Calculated properties

Calculations on Ba2CdBi2 intermetallic [Cmc21, no. 36] with AM05 (remark: doubtful: the gap is so narrow that the bands may be crossed or inverted) yield a calculated bandgap energy of 0.03 eV.
Calculations on MgPb2SnTe2S2 [P2/m, no. 10] with DFT-LDA (remark: doubtful: the gap is so narrow that the bands may be crossed or inverted) yield a calculated bandgap energy of 0.02 eV.
Calculations on Hf2ZrSe4Te2 [P3m1] with mBEEF yield a calculated bandgap energy of 0.00 eV.
With DD-RSH-CAM, we obtain for TeAsCl [P63mc] (+2.4% uniaxial strain along [1-100]) a calculated bandgap energy of 1.64 eV.
Calculations on BaLaNiO4 [I4mm] with r²SCAN yield a calculated bandgap energy of 0.00 eV.
With HSE06+D3(BJ), we obtain for W3MoS2Se6 [P3m1, no. 156] ((0001) biaxial strain, ε∥ = +1.5%, ε⊥ = 0) a calculated bandgap energy of 0.71 eV.
With M08-HX, we obtain for CdAl4P4Se [R3m, no. 160] a calculated bandgap energy of 4.38 eV.
With SCAN, we obtain for NiSb2 [Pnnm] a calculated bandgap energy of 0.00 eV.
Experiment gives ZnSe (F-43m) a band gap of 2.82 eV. With HSE, we obtain for zinc(II) selenide [I4/m, no. 87] a calculated bandgap energy of 2.44 eV.
With AM05, we obtain for InAl3As2Sb2 [R3m, no. 160] (ε_biax = +1.5% in the (0001) plane) a calculated bandgap energy of 0.35 eV.
With DFT-LDA, we obtain for Rb2LaBiTeS3 [Pm] a calculated bandgap energy of 1.99 eV.
In the lab, unstrained SnI2 (C2/m) shows a band gap of 2.4 eV. Calculations on tin diiodide [P3m1, no. 156] (in the unit cell of PbI2) with HSE yield a calculated bandgap energy of 2.42 eV.